Computed values

[r2SCAN meta-GGA] orthorhombic FeZrGe2 (Pbam): average volume per atom = 15.9 Å^3/atom